Calculations on NaTlO2 (space group R-3m) with r2SCAN yield an average Bader volume of Na of 8.2 Å^3, an average Bader volume of Tl of 15.8 Å^3 and an average Bader volume of O of 14.9 Å^3.